Computed values

Crystal & System & Method & Remark & Result \\
\hline
AlN (amorphous) & one Kr atom, closest guest–host pair Kr···N at 2.60 Å, in one cell's bottleneck centred 0.85 Å from the nearest atom of the glass without the guest & transition-state theory on r2SCAN+rVV10 & not checked against measurements; a learned potential made the glass; bonds of the glass change; the gas only turns or shifts at the saddle; a lower path may be missing; uncertain by an order of magnitude or more; a real film may be far more permeable & log10 of the permeability in mol/(m s Pa) (that cell's, dilute gas, 25 °C) -167.7; log10 of the permeability in mol/(m s Pa) (that cell's, dilute gas, 200 °C) -111.1; log10 of the permeability in mol/(m s Pa) (that cell's, dilute gas, 400 °C) -82.4 \\
amorphous InGaZnO4 of low density (5.24 g/cm³) & O atom (neighbours Ga at 1.82 Å (which has 4 O), Zn at 2.03 Å (3 O), In at 2.12 Å (5 O); 3.04 Å from the defect) at an O vacancy (charge +1; the missing O was bonded to 1 Ga and 2 Zn; nearest metals Ga at 1.5 Å, Zn at 1.8 Å, Zn at 2.1 Å, Zn at 3.4 Å and Ga at 3.6 Å) & HSE06 on r2SCAN geometries & not checked against measurements; a learned potential made the glass; this form is never the stable one in HSE06 & isotropic ¹⁷O hyperfine coupling -84.0 MHz; principal ¹⁷O hyperfine value (smallest in size) -72.0 MHz; principal ¹⁷O hyperfine value (middle in size) -72.0 MHz; principal ¹⁷O hyperfine value (largest in size) -106 MHz \\
a-In–Ga–Zn–O with cation ratio In:Ga:Zn = 2:1:3 & In atom (bonded to 5 O; 3.14 Å from the defect) at an O vacancy (charge +2; the missing O was bonded to 1 In and 2 Zn; nearest metals Zn at 2.2 Å, Zn at 2.3 Å, In at 2.4 Å, Zn at 3.1 Å and In at 3.1 Å) & HSE06 on r2SCAN geometries & such values missed their lab check, which had only other elements; a learned potential made the glass & quadrupole coupling C_Q of ¹¹⁵In -288 MHz \\
homogeneous gas-phase silylation step SiF$_{4}$ + Si$_{2}$H$_{6}$ → SiH$_{3}$SiF$_{3}$ + SiH$_{3}$F & - & transition-state theory with Eckart tunneling on r2SCAN-D4//ωB97X-D3(BJ) & not checked against measurements & log10 of the rate constant in cm³ molecule⁻¹ s⁻¹ (100 °C, high-pressure limit) -45.5; log10 of the rate constant in cm³ molecule⁻¹ s⁻¹ (200 °C, high-pressure limit) -38.8; log10 of the rate constant in cm³ molecule⁻¹ s⁻¹ (300 °C, high-pressure limit) -34.4; log10 of the rate constant in cm³ molecule⁻¹ s⁻¹ (400 °C, high-pressure limit) -31.2 \\
isolated HCl molecule on defect-free, free-standing hexagonal bilayer SiO$_{2}$ & physisorbed configuration & r2SCAN+rVV10 & - & net spin moment 0.00 μB \\
adsorbate-free Ir(111) & surface Ir atom (bonded to 9 Ir, and to Co of the adsorbate; level with the adsorbate-free surface's top heavy atom) beside the adsorbed product of the step CoCp(CO)2 → Co(C5H5)(CO)* + CO*, surface coverage 0.98 nm⁻² & r2SCAN on r2SCAN+rVV10 geometries & the product may have lower forms & Bader charge of Ir (ground state) -0.12 e; Bader charge of Ir (with the core hole, counting its charge) -0.28 e \\
H adatom on free-standing monolayer GeSe (puckered) & - & HSE06 & not checked against measurements & formation energy when neutral (from H2 gas) 1.09 eV \\
first transition state in the aqueous oxidation of the Si-Si bond of Si(GeH3)(SiH3)(OH)-SiH3 (a cluster model of SiGe) by H2O2 & 3 further explicit waters, etchant at 1 mol/L, multistep oxidation; at this point: Si-O forms and H transfer & B3LYP-D4/C-PCM & - & Si-Si distance (bond to the leaving group) 2.355 Å; magnitude of the imaginary frequency 368 cm-1; Si-O distance (forming bond) 2.003 Å; angle between the forming bond and the bond to the leaving group 86 degrees \\